Relaxed structures from a DFT study of interstitial H near the interface of orthorhombic HfO2(100) on amorphous SiO2

They can include metastable forms and reference structures, such as a clean host or a free molecule. Learned potentials proposed many of the starting structures, and made any amorphous part.

A periodic cell (HHf50O174Si37, charge -1), relaxed in r2SCAN:
262
Lattice="11.2608 0 0 0.0512 11.2991 0 0 0 25.829" pbc="T T T"
O 9.642 8.005 -0.002
O 11.155 10.249 0.021
O 6.698 1.107 0.127
O 2.871 6.036 0.166
O 4.93 7.66 0.215
O 9.267 1.936 0.287
O 0.34 6.795 0.315
O 7.233 8.87 0.259
O 4.854 4.173 0.404
O 2.442 10.94 0.375
Hf 2.395 1.869 0.944
Hf 9.068 4.147 0.95
Hf 1.087 4.988 0.961
Hf 3.544 9.323 1.09
Hf 11.25 8.607 1.184
Hf 6.802 10.719 1.246
Hf 5.869 2.823 1.346
Hf 4.616 5.895 1.298
Hf 10.42 0.644 1.429
Hf 8.194 7.411 1.401
O 8.751 10.732 1.731
O 4.219 1.624 1.767
O 10.861 3.71 1.828
O 6.556 6.213 1.862
O 1.852 8.445 1.877
O 0.95 1.117 2.429
O 7.665 3.349 2.407
O 2.013 3.422 2.422
O 5.315 10.074 2.384
O 9.891 7.931 2.547
O 8.859 5.617 2.562
O 4.149 7.902 2.64
O 6.459 1.041 2.705
O 3.203 5.59 2.657
O 10.994 10.221 2.658
O 0.715 6.132 2.932
O 5.285 4.032 3.014
O 7.478 8.654 2.987
O 3.02 10.696 3
O 9.76 1.647 3.099
Hf 4.596 0.541 3.598
Hf 0.26 2.872 3.607
Hf 7.033 5.131 3.642
Hf 2.418 7.324 3.616
Hf 9.24 9.69 3.708
Hf 7.912 1.843 4.01
Hf 3.417 4.088 4.021
Hf 10.266 6.31 4.015
Hf 5.633 8.585 3.962
Hf 1.265 10.864 3.966
O 3.48 1.991 4.438
O 10.296 4.251 4.501
O 5.793 6.522 4.465
O 1.242 8.773 4.484
O 8.06 11.085 4.51
O 0.504 1.311 4.981
O 7.259 3.594 5.042
O 9.519 8.108 5.04
O 5.042 10.347 5.005
O 2.728 5.835 5.109
O 1.666 3.563 5.208
O 8.43 5.841 5.19
O 3.916 8.081 5.233
O 10.674 10.362 5.226
O 6.139 1.33 5.285
O 9.116 2.058 5.728
O 4.647 4.275 5.714
O 0.168 6.538 5.714
O 6.905 8.816 5.68
O 2.462 11.073 5.696
Hf 2.293 1.824 6.269
Hf 9.061 4.112 6.285
Hf 4.542 6.354 6.277
Hf 0.069 8.63 6.252
Hf 6.816 10.895 6.272
Hf 10.313 0.662 6.573
Hf 8.076 7.436 6.596
Hf 3.638 9.675 6.608
Hf 5.834 2.902 6.662
Hf 1.346 5.136 6.665
O 10.888 3.976 7.146
O 6.394 6.229 7.097
O 1.902 8.574 7.124
O 8.634 10.802 7.136
O 4.107 1.768 7.181
O 0.824 1.142 7.518
O 9.859 7.972 7.624
O 5.397 10.23 7.639
O 7.615 3.462 7.702
O 3.139 5.655 7.673
O 8.751 5.704 7.811
O 4.24 7.961 7.822
O 10.99 10.199 7.777
O 6.512 1.176 7.911
O 1.964 3.395 7.929
O 9.739 1.748 8.348
O 0.755 6.279 8.319
O 7.496 8.551 8.339
O 5.237 3.949 8.421
O 3.089 10.808 8.365
Hf 0.145 2.893 8.943
Hf 6.927 5.244 8.909
Hf 2.483 7.416 8.868
Hf 9.205 9.743 8.856
Hf 4.756 0.683 8.957
Hf 1.228 10.794 9.097
Hf 10.158 6.476 9.189
Hf 7.924 1.95 9.333
Hf 5.653 8.686 9.278
Hf 3.41 4.03 9.355
O 5.615 6.567 9.64
O 1.176 8.74 9.629
O 10.309 4.429 9.796
O 8.201 11.23 9.924
O 0.775 1.26 9.973
O 3.538 1.973 10.011
O 2.71 5.826 10.229
O 9.574 8.218 10.235
O 5.146 10.481 10.259
O 10.661 10.452 10.322
O 7.295 3.729 10.385
O 8.376 6.035 10.373
O 6.151 1.5 10.55
O 3.834 8.197 10.513
O 1.585 3.551 10.622
O 9.295 2.245 10.937
O 4.646 4.305 11.043
O 0.034 6.606 10.985
O 6.774 8.795 10.953
O 2.194 10.778 11.084
Hf 9.013 4.316 11.43
Hf 4.444 6.405 11.418
Hf 0.138 8.713 11.428
Hf 2.132 1.53 11.478
Hf 9.71 0.3 11.725
Hf 6.742 10.879 11.667
Hf 1.197 5.272 11.821
Hf 8.22 7.729 11.927
Hf 5.889 3.012 12.055
O 6.354 6.337 12.132
H 7.998 0.93 12.233
O 8.509 10.028 12.208
O 1.812 8.26 12.315
Hf 3.339 9.519 12.295
O 0.196 1.447 12.493
O 10.789 3.995 12.498
O 2.987 5.773 12.789
O 3.403 0.808 12.924
O 8.73 5.808 12.937
O 10.039 8.032 12.947
O 10.936 10.322 12.963
O 6.005 1.225 13.093
O 5.216 10.276 13.094
O 1.858 3.182 13.224
O 7.485 3.738 13.165
O 4.582 7.674 13.173
Si 0.229 2.812 13.33
O 4.478 3.314 13.515
Si 6.056 7.126 13.571
O 7.249 8.163 13.674
Si 4.749 0.428 13.757
O 0.793 5.822 13.764
Si 10.361 9.216 14.018
Si 7.799 5.101 14.079
O 2.787 9.812 14.219
Si 3.119 3.435 14.332
Si 2.28 6.078 14.289
O 6.419 5.864 14.579
O 10.968 2.606 14.805
O 0.365 8.741 14.889
O 2.877 4.817 15.125
O 9.21 9.587 15.106
O 2.557 7.368 15.203
Si 1.948 8.876 15.205
O 4.737 0.625 15.388
O 2.818 2.287 15.445
O 8.694 4.953 15.424
O 0.412 0.259 15.956
Si 11.038 1.722 16.151
Si 4.072 1.787 16.328
O 9.495 7.333 16.411
O 5.017 3.12 16.483
O 9.489 1.507 16.578
Si 9.212 8.925 16.596
Si 9.389 5.744 16.659
O 1.871 9.485 16.735
O 10.788 4.997 17.005
Si 0.613 10.424 17.131
O 7.468 3.056 17.234
O 0.553 2.612 17.261
O 7.786 9.147 17.395
O 10.455 9.635 17.388
Si 6.01 3.566 17.676
Si 8.656 2.145 17.802
O 3.66 1.375 17.852
O 8.607 5.542 18.049
Si 11.047 3.79 18.066
O 6.069 5.142 18.083
O 0.926 11.279 18.479
O 9.692 3.076 18.645
O 7.992 0.949 18.651
Si 7.312 5.787 18.94
Si 7.068 8.898 18.853
O 5.549 2.752 18.996
O 5.455 9.058 19.149
O 7.284 7.358 19.238
Si 4.247 1.849 19.305
O 0.656 4.308 19.303
O 1.25 6.892 19.656
Si 8.411 0.08 19.941
O 7.792 9.914 19.887
Si 0.332 10.939 19.939
O 10.043 11.274 20.006
O 4.726 0.552 20.117
O 0.528 9.36 20.089
Si 1.145 5.422 20.334
O 3.287 2.663 20.351
O 7.453 5.053 20.368
O 3.074 8.717 20.367
Si 1.54 8.22 20.547
Si 4.681 8.783 20.571
O 2.619 5.099 20.88
O 0.982 0.484 21.107
O 7.96 0.879 21.246
O 5.069 4.372 21.154
O 5.186 7.433 21.313
Si 3.561 3.911 21.389
Si 6.57 4.624 21.648
O 0.177 5.505 21.637
Si 4.684 0.186 21.698
O 5.053 9.913 21.678
O 1.094 7.913 22.077
O 7.207 3.266 22.221
O 3.254 0.452 22.335
Si 7.228 1.674 22.407
Si 1.684 0.693 22.531
O 5.737 1.071 22.545
O 6.492 5.772 22.793
Si 0.458 6.601 22.809
Si 5.456 7.022 22.863
O 3.381 3.687 22.99
O 1.393 2.172 23.121
O 4.076 6.689 23.619
O 1.226 10.912 23.637
O 10.357 6.774 23.652
O 6.165 8.22 23.72
O 8.093 1.431 23.757
O 1.614 6.19 23.843
Si 2.516 2.876 24.107
Si 2.816 6.962 24.64
O 3.312 1.758 24.933
O 2.645 8.494 25.124
Si 10.143 6.456 25.247
Si 5.859 8.694 25.221
Si 1.14 11.092 25.226
Si 7.899 1.952 25.25
O 1.877 3.605 25.467
O 10.634 4.809 25.499
O 7.408 3.452 25.599
O 5.187 10.121 25.593
O 0.581 1.263 25.738
O 8.593 5.915 25.789

A periodic cell (HHf50O174Si37, charge -1), relaxed in r2SCAN:
262
Lattice="11.2608 0 0 0.0512 11.2991 0 0 0 25.829" pbc="T T T"
O 9.63 7.997 0.012
O 11.148 10.242 0.029
O 6.696 1.086 0.114
O 2.866 6.032 0.171
O 4.923 7.651 0.223
O 9.261 1.903 0.263
O 0.328 6.784 0.332
O 7.223 8.862 0.273
O 4.858 4.164 0.399
O 2.434 10.935 0.39
Hf 9.059 4.127 0.936
Hf 2.39 1.857 0.952
Hf 1.08 4.973 0.958
Hf 3.534 9.317 1.107
Hf 11.237 8.599 1.195
Hf 5.865 2.803 1.333
Hf 4.608 5.881 1.3
Hf 6.793 10.711 1.254
Hf 10.408 0.63 1.433
Hf 8.184 7.397 1.409
O 8.742 10.717 1.74
O 4.213 1.61 1.779
O 10.851 3.687 1.821
O 6.547 6.198 1.863
O 1.838 8.434 1.889
O 0.936 1.101 2.447
O 7.655 3.331 2.393
O 2.001 3.406 2.419
O 5.309 10.062 2.399
O 8.85 5.596 2.559
O 4.136 7.889 2.647
O 9.881 7.914 2.557
O 6.451 1.029 2.704
O 3.191 5.576 2.655
O 10.979 10.208 2.67
O 0.703 6.109 2.939
O 5.273 4.013 3.007
O 7.469 8.632 2.998
O 3.007 10.68 3.017
O 9.746 1.63 3.103
Hf 4.588 0.525 3.607
Hf 0.246 2.853 3.607
Hf 7.021 5.108 3.635
Hf 2.402 7.309 3.618
Hf 9.227 9.67 3.719
Hf 7.902 1.818 4.012
Hf 3.403 4.068 4.011
Hf 10.251 6.288 4.015
Hf 5.62 8.566 3.968
Hf 1.248 10.847 3.981
O 3.46 1.969 4.445
O 10.27 4.223 4.498
O 5.777 6.499 4.462
O 1.224 8.756 4.491
O 8.036 11.06 4.514
O 0.483 1.298 5.013
O 7.244 3.563 5.031
O 9.505 8.086 5.048
O 5.019 10.325 5.016
O 2.716 5.813 5.105
O 1.644 3.549 5.187
O 8.412 5.814 5.188
O 3.902 8.059 5.237
O 10.656 10.347 5.245
O 6.12 1.301 5.283
O 9.096 2.019 5.745
O 4.627 4.25 5.709
O 0.15 6.516 5.716
O 6.89 8.792 5.684
O 2.427 11.048 5.718
Hf 2.266 1.81 6.268
Hf 9.041 4.079 6.28
Hf 4.526 6.334 6.27
Hf 0.056 8.61 6.267
Hf 6.792 10.864 6.278
Hf 10.298 0.633 6.611
Hf 1.339 5.119 6.648
Hf 8.067 7.404 6.591
Hf 3.607 9.647 6.618
Hf 5.802 2.869 6.65
O 10.872 3.957 7.136
O 6.372 6.202 7.088
O 1.892 8.503 7.119
O 8.618 10.767 7.142
O 4.084 1.721 7.168
O 0.812 1.138 7.588
O 9.851 7.926 7.626
O 5.369 10.199 7.643
O 7.579 3.426 7.683
O 3.124 5.642 7.67
O 8.724 5.666 7.807
O 4.24 7.938 7.836
O 10.986 10.178 7.805
O 6.466 1.147 7.921
O 1.972 3.375 7.865
O 0.744 6.225 8.335
O 7.474 8.511 8.326
O 9.702 1.724 8.389
O 5.204 3.93 8.406
O 3.037 10.769 8.373
Hf 0.164 2.87 8.913
Hf 6.886 5.206 8.886
Hf 2.481 7.387 8.881
Hf 9.176 9.687 8.856
Hf 4.681 0.659 8.96
Hf 10.16 6.38 9.184
Hf 1.203 10.802 9.185
Hf 7.869 1.915 9.312
Hf 3.379 4.021 9.343
Hf 5.647 8.668 9.281
O 1.188 8.718 9.644
O 5.633 6.568 9.665
O 10.196 4.31 9.773
O 8.195 11.199 9.905
O 3.452 1.96 9.974
O 0.553 1.232 10.114
O 2.698 5.803 10.24
O 9.541 8.119 10.213
O 5.087 10.429 10.235
O 10.634 10.31 10.33
O 7.224 3.704 10.362
O 8.329 5.963 10.361
O 1.496 3.543 10.487
O 3.837 8.176 10.518
O 6.111 1.444 10.557
O 6.931 8.904 10.937
O 4.593 4.286 11.045
O 11.255 6.485 11.019
O 9.052 2.182 11.087
O 2.188 10.838 11.12
Hf 8.951 4.272 11.438
Hf 4.397 6.394 11.44
Hf 0.121 8.596 11.423
Hf 9.916 0.387 11.629
Hf 2.075 1.659 11.573
Hf 6.679 10.919 11.618
Hf 8.185 7.543 11.823
Hf 1.199 5.13 11.92
Hf 5.87 3.045 12.085
O 6.331 6.338 12.137
O 1.804 8.265 12.31
Hf 3.303 9.549 12.296
O 10.721 3.955 12.506
O 8.417 10.956 12.522
O 0.218 1.459 12.601
O 2.95 5.86 12.805
O 3.48 0.94 12.896
O 8.741 5.8 12.941
O 9.862 8.141 12.872
O 10.954 10.28 12.893
O 2.115 3.308 12.954
O 6.104 1.242 13.064
O 5.189 10.33 13.061
O 7.444 3.804 13.178
O 4.585 7.72 13.167
Si 10.774 2.641 13.457
O 7.265 8.238 13.53
O 4.639 3.411 13.611
Si 6.066 7.203 13.554
Si 4.802 0.501 13.734
H 9.388 2.17 13.665
O 0.752 5.829 13.793
Si 10.31 9.26 13.983
Si 7.797 5.144 14.107
Si 3.147 3.481 14.225
O 2.726 9.852 14.202
Si 2.24 6.097 14.316
O 6.471 5.99 14.606
O 0.31 8.729 14.831
O 0.187 2.796 14.893
O 2.884 4.834 15.092
O 9.176 9.611 15.089
O 2.515 7.405 15.207
Si 1.887 8.903 15.183
O 4.8 0.683 15.363
O 2.882 2.332 15.363
O 8.717 4.975 15.432
O 0.47 0.336 15.984
Si 11.247 1.859 16.183
Si 4.109 1.858 16.284
O 9.514 7.357 16.41
O 9.643 1.753 16.476
O 5.076 3.163 16.499
Si 9.199 8.948 16.578
Si 9.421 5.766 16.674
O 1.802 9.498 16.718
O 10.818 5.014 17.025
Si 0.586 10.478 17.136
O 7.526 3.078 17.269
O 0.699 2.665 17.391
O 7.767 9.143 17.37
O 10.416 9.703 17.366
Si 6.06 3.566 17.708
O 3.666 1.435 17.806
Si 8.774 2.204 17.756
Si 11.115 3.838 18.116
O 6.106 5.139 18.134
O 8.637 5.574 18.063
O 0.824 0.013 18.501
O 8.201 0.908 18.525
O 9.76 3.113 18.68
Si 7.074 8.918 18.842
O 5.593 2.715 19.006
Si 7.348 5.812 18.967
O 5.462 9.065 19.144
Si 4.242 1.866 19.276
O 0.702 4.379 19.349
O 7.31 7.386 19.254
O 1.34 6.933 19.698
O 7.792 9.966 19.846
Si 8.449 0.114 19.904
Si 0.341 10.951 19.977
O 4.646 0.538 20.085
O 0.554 9.371 20.087
O 10.056 11.254 20.168
O 3.313 2.702 20.339
O 7.501 5.097 20.404
Si 1.2 5.473 20.383
O 3.102 8.798 20.428
Si 1.581 8.266 20.588
Si 4.715 8.821 20.584
O 2.657 5.127 20.955
O 1.047 0.491 21.111
O 7.901 0.998 21.12
O 5.113 4.378 21.162
O 5.192 7.459 21.324
Si 3.604 3.92 21.405
Si 4.693 0.21 21.674
Si 6.605 4.662 21.671
O 0.192 5.561 21.652
O 5.143 9.954 21.668
O 1.108 7.964 22.114
O 7.257 3.322 22.27
O 3.285 0.419 22.379
Si 7.232 1.722 22.365
Si 1.717 0.686 22.549
O 5.726 1.154 22.48
O 6.498 5.807 22.815
Si 0.461 6.646 22.83
Si 5.453 7.046 22.873
O 3.435 3.67 23.006
O 1.431 2.169 23.133
O 4.072 6.704 23.624
O 1.227 10.912 23.647
O 8.075 1.4 23.718
O 10.355 6.798 23.668
O 6.153 8.246 23.731
O 1.61 6.208 23.86
Si 2.552 2.872 24.118
Si 2.817 6.969 24.653
O 3.335 1.754 24.958
O 2.64 8.498 25.144
Si 7.895 1.924 25.218
Si 5.848 8.693 25.237
Si 1.135 11.085 25.236
Si 10.136 6.451 25.254
O 1.888 3.599 25.469
O 10.63 4.801 25.494
O 7.41 3.427 25.576
O 5.174 10.117 25.618
O 0.579 1.256 25.75
O 8.587 5.904 25.79

A periodic cell (HHf50O174Si37, charge +1), relaxed in HSE06:
262
Lattice="11.2608 0 0 0.0512 11.2991 0 0 0 25.829" pbc="T T T"
O 9.642 7.971 0.014
O 11.164 10.223 0.045
O 6.713 1.077 0.153
O 2.87 6.013 0.155
O 4.937 7.645 0.214
O 9.27 1.907 0.3
O 0.335 6.761 0.328
O 7.236 8.843 0.269
O 4.862 4.141 0.439
O 2.446 10.918 0.391
Hf 2.402 1.833 0.941
Hf 1.087 4.953 0.945
Hf 9.075 4.112 0.951
Hf 3.543 9.286 1.073
Hf 11.248 8.569 1.189
Hf 4.614 5.879 1.277
Hf 6.802 10.682 1.257
Hf 10.421 0.605 1.433
Hf 5.88 2.786 1.359
Hf 8.191 7.375 1.4
O 4.221 1.597 1.793
O 8.753 10.704 1.762
O 10.864 3.7 1.853
O 6.548 6.183 1.885
O 1.85 8.427 1.899
O 7.671 3.318 2.428
O 2.014 3.388 2.436
O 5.312 10.054 2.402
O 0.938 1.089 2.459
O 8.852 5.586 2.578
O 4.152 7.876 2.638
O 9.884 7.9 2.556
O 6.465 1.009 2.729
O 3.22 5.563 2.659
O 10.992 10.186 2.678
O 0.722 6.117 2.951
O 7.477 8.634 2.993
O 3.013 10.678 3.036
O 9.768 1.617 3.12
O 5.296 3.977 3.05
Hf 4.587 0.506 3.594
Hf 0.26 2.831 3.604
Hf 7.028 5.087 3.636
Hf 2.413 7.291 3.599
Hf 9.234 9.653 3.703
Hf 7.921 1.8 4.016
Hf 3.42 4.048 4.003
Hf 10.264 6.271 4.007
Hf 5.629 8.552 3.952
Hf 1.256 10.83 3.976
O 3.481 1.955 4.472
O 10.303 4.216 4.529
O 5.804 6.495 4.486
O 1.248 8.744 4.509
O 8.073 11.05 4.545
O 0.508 1.28 5.036
O 9.531 8.068 5.048
O 5.046 10.311 5.018
O 7.277 3.549 5.06
O 2.739 5.796 5.112
O 1.668 3.53 5.213
O 8.432 5.799 5.2
O 3.925 8.044 5.237
O 6.157 1.288 5.316
O 10.666 10.333 5.259
O 4.654 4.242 5.723
O 0.163 6.502 5.731
O 6.921 8.787 5.684
O 2.446 11.039 5.728
O 9.126 2.013 5.768
Hf 0.07 8.587 6.247
Hf 2.286 1.786 6.257
Hf 9.069 4.063 6.272
Hf 4.554 6.31 6.25
Hf 6.822 10.841 6.261
Hf 10.32 0.619 6.605
Hf 5.838 2.865 6.643
Hf 1.355 5.104 6.638
Hf 8.081 7.387 6.57
Hf 3.629 9.627 6.587
O 6.395 6.197 7.112
O 1.909 8.508 7.129
O 4.11 1.731 7.179
O 10.892 3.946 7.178
O 8.627 10.794 7.2
O 0.826 1.129 7.616
O 9.851 7.93 7.635
O 5.382 10.197 7.639
O 7.608 3.417 7.713
O 3.141 5.63 7.68
O 8.743 5.655 7.813
O 4.261 7.933 7.834
O 10.992 10.164 7.808
O 1.98 3.371 7.908
O 6.501 1.142 7.959
O 0.764 6.228 8.34
O 7.494 8.525 8.328
O 9.731 1.723 8.443
O 5.24 3.93 8.42
O 3.06 10.765 8.364
Hf 2.494 7.388 8.846
Hf 4.699 0.64 8.898
Hf 0.179 2.868 8.924
Hf 6.92 5.185 8.882
Hf 9.185 9.68 8.855
Hf 1.216 10.777 9.132
Hf 10.166 6.374 9.155
Hf 7.895 1.915 9.33
Hf 3.411 4.023 9.313
Hf 5.672 8.651 9.254
O 1.216 8.728 9.643
O 5.679 6.572 9.673
O 10.263 4.31 9.818
O 3.489 1.938 9.948
O 8.268 11.213 10.059
O 0.542 1.195 10.152
O 2.724 5.806 10.239
O 9.56 8.116 10.213
O 5.129 10.43 10.225
O 10.667 10.311 10.331
O 7.281 3.683 10.393
O 8.375 5.937 10.373
O 3.869 8.162 10.508
O 6.125 1.448 10.572
O 1.593 3.516 10.594
O 6.983 8.944 10.933
O 4.634 4.284 11.032
O 11.269 6.526 10.992
O 2.253 10.824 11.102
O 9.099 2.18 11.178
Hf 4.447 6.378 11.412
Hf 0.124 8.6 11.396
Hf 2.179 1.558 11.488
Hf 9.008 4.256 11.483
Hf 10.072 0.452 11.596
Hf 6.633 10.939 11.557
Hf 1.246 5.247 11.833
Hf 8.202 7.526 11.802
Hf 5.889 3.051 12.086
O 6.366 6.359 12.133
O 1.806 8.211 12.281
Hf 3.333 9.458 12.277
O 10.824 3.977 12.491
O 0.311 1.484 12.62
O 8.427 11.103 12.672
O 3.021 5.796 12.809
O 3.485 1.031 12.916
O 9.875 8.15 12.855
O 10.916 10.306 12.903
O 8.761 5.794 12.953
O 5.163 10.367 13.023
O 6.1 1.249 13.076
O 4.608 7.735 13.128
O 1.909 3.288 13.237
O 7.448 3.806 13.198
Si 0.3 2.887 13.409
Si 6.089 7.23 13.542
O 7.276 8.275 13.504
O 4.551 3.415 13.566
H 8.392 10.939 13.624
Si 4.788 0.52 13.739
O 0.817 5.835 13.751
Si 10.35 9.227 13.988
Si 7.799 5.155 14.118
O 2.732 9.85 14.148
Si 2.293 6.11 14.299
Si 3.177 3.504 14.366
O 6.471 6.017 14.586
O 0.35 8.696 14.799
O 11 2.692 14.856
O 9.198 9.623 15.068
O 2.901 4.877 15.155
O 2.572 7.426 15.165
Si 1.921 8.912 15.162
O 4.772 0.679 15.361
O 2.855 2.331 15.435
O 8.687 4.991 15.448
O 0.391 0.311 15.957
Si 11.032 1.776 16.187
Si 4.097 1.824 16.334
O 9.479 7.369 16.379
O 5.028 3.158 16.486
O 9.477 1.567 16.574
Si 9.189 8.954 16.585
Si 9.387 5.785 16.687
O 1.826 9.526 16.671
O 10.783 5.037 17.023
Si 0.593 10.47 17.123
O 7.462 3.09 17.247
O 0.551 2.648 17.294
O 10.439 9.67 17.338
O 7.766 9.17 17.373
Si 6.008 3.601 17.695
O 3.678 1.387 17.838
Si 8.652 2.188 17.816
Si 11.042 3.831 18.091
O 6.069 5.174 18.09
O 8.602 5.595 18.065
O 0.916 11.288 18.479
O 8.009 0.982 18.656
O 9.683 3.121 18.651
Si 7.05 8.927 18.848
O 5.535 2.776 18.995
Si 7.302 5.823 18.958
O 5.439 9.072 19.143
O 7.28 7.393 19.236
Si 4.242 1.865 19.305
O 0.658 4.329 19.319
O 1.268 6.893 19.665
Si 8.416 0.102 19.942
O 7.778 9.949 19.86
Si 0.328 10.929 19.943
O 10.044 11.268 20
O 4.715 0.567 20.112
O 0.526 9.35 20.052
O 3.278 2.673 20.342
O 7.435 5.08 20.376
Si 1.154 5.433 20.353
O 3.065 8.726 20.38
Si 1.535 8.224 20.548
Si 4.671 8.795 20.57
O 2.621 5.099 20.901
O 0.982 0.446 21.123
O 5.068 4.351 21.187
O 7.98 0.897 21.25
O 5.178 7.448 21.315
Si 3.555 3.903 21.397
O 0.175 5.516 21.643
Si 4.684 0.198 21.691
Si 6.57 4.629 21.66
O 5.051 9.927 21.668
O 1.062 7.932 22.073
O 7.226 3.278 22.228
O 3.258 0.459 22.341
Si 7.234 1.685 22.405
Si 1.686 0.663 22.541
O 5.744 1.083 22.526
O 6.484 5.781 22.798
Si 0.444 6.616 22.807
Si 5.453 7.031 22.857
O 3.355 3.661 22.993
O 1.376 2.131 23.146
O 4.078 6.701 23.625
O 10.349 6.755 23.666
O 6.165 8.224 23.719
O 1.244 10.88 23.654
O 8.081 1.424 23.764
O 1.605 6.215 23.84
Si 2.505 2.845 24.106
Si 2.816 6.953 24.636
O 3.309 1.741 24.947
O 2.647 8.475 25.152
Si 5.868 8.678 25.219
Si 1.146 11.064 25.236
Si 7.902 1.923 25.258
Si 10.142 6.427 25.252
O 1.871 3.57 25.475
O 10.632 4.78 25.51
O 7.41 3.417 25.629
O 5.198 10.098 25.619
O 0.585 1.227 25.764
O 8.599 5.883 25.808
